crystal, system, method, remark, C_Q (e²qQ/h) of ¹⁷O [MHz]
low-density a-InGaZnO4 (ρ = 5.24 g/cm³), "O atom (bonded to 2 In, 1 Ga and 1 Zn at 1.82 to 2.65 Å), melt-quench model no. 6, without defects", HSE06 on r2SCAN geometries, such values missed their lab check; a learned potential made the glass, -4.49